Calculated properties

| Formula | Case | Method | Remark | Result |
|---|---|---|---|---|
| Si(110) (rest of the surface covered with H) | reaction Br* + H* → HBr(g) (recombinative desorption) at two top atoms that face each other across a trough (Si-Br and Ge-H), periodic cell with a 1.25 nm² cross section | rev-vdW-DF2//r2SCAN+rVV10 | not checked against measurements | reaction energy ΔE with the products at infinite separation 2.85 eV |
| reaction Al(N(CH3)2)(EtCp)* → Al(N(CH3)2)* + (EtCp)* on Al/Ru-terminated RuAl(110) | - | r2SCAN+rVV10//rev-vdW-DF2 | this method puts whole depositions too far uphill; an adsorbate's ring lies on the surface, and has nearly left its metal; the slab's lower magnetic state isn't used | reaction energy at infinite separation of the adsorbed species -0.34 eV |
| the reaction Si3H8* + Cl* → SiH3SiH2SiH2* + HCl* on Si-terminated NbSi2(10-12) precovered with 9.1 Cl per nm² | 1.53 nm² cell | rev-vdW-DF2 | not checked against measurements; the surface itself rearranges; an adsorbed state may be short-lived; it may split as it lands; the layer rearranges into a higher form than its reference, and a lower one may exist; the layer rearranges into a lower form than its reference; the layer has a lower arrangement that the search missed; the search may have missed a lower arrangement of the layer; may include a further rebuilding of the surface | reaction energy at infinite separation of the adsorbed species 0.40 eV |
| the reaction HI* + Cl* → HCl* + I* on Ru(0001) precovered with 5.9 Cl per nm² | 1.02 nm² cell | rev-vdW-DF2 | not checked against measurements | reaction energy at infinite separation of the adsorbed species -0.52 eV |